DFT results

In3GaSb4 [P-43m] by PET-MAD-S 1.6 (machine-learned potential) => hardness (Vickers, empirical estimate) 3.315 GPa, aggregate compressional wave velocity V<sub>P</sub> 3.610 km s⁻¹, shear sound speed (polycrystalline) 1.980 km s⁻¹, elastic Debye temperature θ<sub>D</sub> 204.1 K
B4As3P [P-43m] by DFT-LDA => hardness (Vickers, empirical estimate) 21.37 GPa, aggregate compressional wave velocity V<sub>P</sub> 8.420 km s⁻¹, shear sound speed (polycrystalline) 5.396 km s⁻¹, elastic Debye temperature θ<sub>D</sub> 755.0 K